Computed values

r2SCAN predicts that rhombohedral Zn8ScY3 in R3m has an average volume of yttrium atoms by Bader partitioning of 16.7 Å^3, an average volume of scandium atoms by Bader partitioning of 13.3 Å^3 and an average volume of zinc atoms by Bader partitioning of 19.5 Å^3.
r2SCAN gives orthorhombic Cu3Ni in Pmmn an average volume of nickel atoms by Bader partitioning of 11.3 Å^3 and an average volume of copper atoms by Bader partitioning of 11.1 Å^3.
r2SCAN predicts that Hf4AuC2 in Cmcm has an average volume of hafnium atoms by Bader partitioning of 13.8 Å^3, an average volume of gold atoms by Bader partitioning of 27.5 Å^3 and an average volume of carbon atoms by Bader partitioning of 15.0 Å^3.
r2SCAN gives tetragonal MnMgLaSi2 in I-4m2 an average volume of lanthanum atoms by Bader partitioning of 22.7 Å^3, an average volume of magnesium atoms by Bader partitioning of 5.9 Å^3, an average volume of manganese atoms by Bader partitioning of 16.9 Å^3 and an average volume of silicon atoms by Bader partitioning of 27.1 Å^3.